r2SCAN gives CsZn2HP2O8 (space group Cmce) a mean Bader atomic volume of cesium of 38.2 Å^3, a mean Bader atomic volume of zinc of 10.6 Å^3, a mean Bader atomic volume of hydrogen of 1.1 Å^3, a mean Bader atomic volume of phosphorus of 2.9 Å^3 and a mean Bader atomic volume of oxygen of 17.2 Å^3.